Computed values

When Ta3Nb3Pt2 (R32, rhombohedral) (superlattice with 1/1 periodicity) is calculated with r²SCAN, the calculated band-gap energy is 0.00 eV.

When MgSnSbAs (Cc, monoclinic) is calculated with HSE06, the harmonic average of the effective mass of holes over crystal directions is 0.155 m₀.